First-principles data

In-Ga-Zn oxide (amorphous, 1:4:1 metal atomic ratio), In atom (with a share of the trapped electrons; neighbours O at 2.15, 2.16, 2.23 and 2.32 Å; nearest metal Ga at 2.97 Å; 1.83 Å from the defect) at an O vacancy (charge 0; the missing O was bonded to 1 In and 2 Ga; nearest metals Ga at 1.8 Å, In at 1.8 Å, Ga at 2.6 Å, Ga at 3.3 Å and Ga at 3.3 Å) by LAK ΔSCF on r2SCAN geometries (remark: not checked against measurements; a learned potential made the glass) => core-level In 3d binding-energy shift (relative to its element's mean in the defect-free film) -0.53 eV
reaction Si3H8* → SiH3SiH2* + SiH3* on Si-terminated IrSi(011) (axes b < a < c) precovered with 7.6 Si per nm², 1.57 nm² cell by r2SCAN+rVV10//rev-vdW-DF2 (remark: the same calculation in rev-vdW-DF2 missed its lab check on clean surfaces' barriers; it binds differently on the clean surface; the clean surface's value is doubtful) => energy of the transition state less that on the clean surface, both relative to the gas 0.92 eV
β-PbF$_{2}$(111) surface, reaction PbI2* → Pb vacancy + PbI2(g) at a top Pb atom (originally bonded to 7 F), 1.35 nm² cell by RPBE//r2SCAN+rVV10 (remark: not checked against measurements; may include a rearrangement of the surface; the vacancy's form may be peculiar to r2SCAN+rVV10) => desorption energy of the etch product 1.45 eV
alpha-quartz SiO2 [P3221], interstitial Ir, charge +2, spin 1/2, about C1 symmetry, nucleus: Si with 4 O at 1.58 to 1.68 Å, 2.94 Å from the atom with the most spin by DD-PBE0 on HSE06 geometries => net spin on the atom (in its Voronoi cell) 0.000 electrons
reaction AlH2(EtCp)* → AlH2* + (EtCp)* on Al-terminated NiAl(100) by rev-vdW-DF2 (remark: this method missed its lab check; the barrier may be far too high, as the top wasn't joined to the reactant; no saddle, as the path falls straight to the products) => energy of the proposed path's top relative to the gas-phase reactant -3.17 eV
InAlP2 [P-4m2], interstitial Mg by DD-RSH-CAM (remark: a further charge may be stable; a lower state may be missing; the guest may have taken a host atom's site; this method missed its lab check) => lowest stable charge 0.00 e
wurtzite GaN with Sr on 8.33% of the cation sites and Sn on 8.33% of the cation sites, stress-free, one quasi-random Ga40Sr4Sn4N48 cell, single domain by r2SCAN (remark: the same calculation in r2SCAN+rVV10 missed its lab check) => piezoelectric constant d33 3.4 pm/V, piezoelectric constant d31 -1.7 pm/V, piezoelectric constant d15 -4.2 pm/V, piezoelectric constant d33,f of a clamped film (along c) 2.32 pm/V
amorphous Ga-Zn oxide (Ga:Zn = 1:5), Zn atom (bonded to 4 O at 1.92 to 2.08 Å) (the higher in coupling of 2 such), defect-free, quenched sample 6 by LAK on r2SCAN geometries (remark: such values missed their lab check; a learned potential made the glass) => quadrupole coupling C_Q of ⁶⁷Zn 23.3 MHz
reaction Ir(CH2CHCHCH2)(Cp)* + O* → Ir(CH2CHCHCH2)* + cyclo[CH(O)CHCHCHCH]* on Ir(211) precovered with 7.7 O per nm², 1.82 nm² cell by optB88-vdW//rev-vdW-DF2 (remark: the same calculation in rev-vdW-DF2 missed its lab check on clean surfaces' barriers; the path's real top is probably higher; only an estimate, as no saddle converged) => activation barrier from the separately adsorbed reactants 2.82 eV
C [Fd-3m], V on C's site at the intrinsic stacking fault on (111), charge +1, relative to its site in the bulk by PBEsol on rescaled r2SCAN geometries (VASP) (remark: not checked against measurements; a lower structure may be missing) => site energy (0.3 Å from the fault's middle, in hexagonal stacking) -0.455 eV, site energy (1.8 Å from the fault's middle, in hexagonal stacking) 0.329 eV
Mo$_{3}$Al [No. 223], Ag dissolved, rich limits set by the pure elements or spontaneous vacancies, ignoring other compounds by RPBE on r2SCAN geometries (remark: the same calculation in r2SCAN missed its lab check; this route is in doubt) => equilibrium activation energy of diffusion by Mo vacancies, from its most stable site (Mo-rich) 6.05 eV, equilibrium activation energy of diffusion by Mo vacancies, from its most stable site (Al-rich) 4.91 eV
wurtzite Al$_{0.67}$Sc$_{0.33}$N(0001) capacitor with short-circuited Al(111) electrodes, 8 cation planes thick, ordered alloy with zigzag chains of the rarer cation, fcc Al strained to fit the film, abrupt single-domain model, polarized from bottom to top, with one N vacancy in the layer of cation plane 6 from the bottom, one per 55 Å², neutral cell, planes counted from the interface that the polarization points away from by r2SCAN+rVV10 (remark: not checked against measurements; an electrode reconstructed) => out-of-plane polar cation-anion offset in cation plane 1 0.45 Å, out-of-plane polar cation-anion offset in cation plane 2 0.47 Å, out-of-plane polar cation-anion offset in cation plane 3 0.47 Å, out-of-plane polar cation-anion offset in cation plane 4 0.47 Å, out-of-plane polar cation-anion offset in cation plane 5 0.46 Å, out-of-plane polar cation-anion offset in cation plane 6 0.52 Å